First-principles data

YSc₃In₂N₆ [P3m1, No. 156] by DFT-r2SCAN → average electron effective mass 0.40 m_e
palladium(IV) oxide [P6₃mc, No. 186] by r2SCAN+D3(BJ) → average electron effective mass 0.78 m_e
Pb₂CdSTe₂ [P-3m1, No. 164] by EV93 → average electron effective mass 0.22 m_e
Mg₂VI₆ [P-31m, No. 162] by vdW-DF2 (remark: doubtful) → average electron effective mass 1.92 m_e
AcInSe2 [P21/m] by DFT-r2SCAN → average electron effective mass 0.54 m_e
Cd₂Mg₂ZnSe₅ [R3m, No. 160] by optB86b-vdW → average electron effective mass 0.12 m_e
RbK₂OCl [P4/mbm, No. 127] by DFT-r2SCAN → average electron effective mass 0.42 m_e
BaPb₃S₄ [Cmmm, No. 65] by GLLB-SC (remark: doubtful) → average electron effective mass 0.23 m_e
Ag₂SiS₂Te [Imm2, No. 44] by DFT-PBEsol → average electron effective mass 0.13 m_e
Mg₃CdO₄ [C2/m, No. 12] by DFT (LDA) → average electron effective mass 0.29 m_e
I₂BrF [C2/m, No. 12] by HSE06+D3(BJ) → average electron effective mass 0.77 m_e
Cs₃K₂AuSb₂ [R-3m, No. 166] by DFT-r2SCAN → average electron effective mass 0.23 m_e
Bi₂InSe₄Cl [C2/m, No. 12] by DFT-PBEsol → average electron effective mass 0.20 m_e
Ba₅Bi₂OSe [P4/mmm, No. 123] by DFT-PBEsol → average electron effective mass 0.16 m_e
W₂MoS₃Se₃ [Cm, No. 8] by SCAN+rVV10 (remark: doubtful) → average electron effective mass 0.58 m_e
Fr₂Na₆Te₃Se [Fmm2, No. 42] by MN15-L → average electron effective mass 0.25 m_e